[r2SCAN] CuInSe2 [R3m], (11-20) surface, 6.1 Å film: CBM depth below vacuum = 4.5 eV [experiment: CuInSe2 (chalcopyrite, I-42d): electron affinity = 4.6 eV (300 K)]
[PBEsol] rutile-type O₂Si, (100) face, film 8.5 angstroms in thickness: CBM depth below vacuum = 4.1 eV [experiment: O2Si (amorphous): electron affinity = 0.9 eV (298 K)]
[PET-MAD-S 1.6+D3(BJ) (machine-learned potential)] Bi₂Mg₂Sr [P3̄m1]: atomic volume = 32 Å^3/atom
[HSE06@PBE] scheelite-type GeHfO₄, neutral O self-interstitial, 24-atom simulation cell: theoretical largest spacing between adjacent energy levels near the Fermi level = 6.171 eV, theoretical electronic gap between occupied and empty levels = 6.171 eV